Task: estimate the r2SCAN meta-GGA result for a (112)-oriented tetragonal Fe5Ga2Si surface (P4/mmm, #123).
Answer: surface formation energy 1.6 J/m²